Computed values

## RbCdSbBr2Cl4 (#5)
optB88-vdW results
remark: doubtful: it includes the strain energy of another functional's geometry
energy of mixing from RbCdSbCl6 and RbCdSbBr6 in the P312 structure: -2.213 meV/atom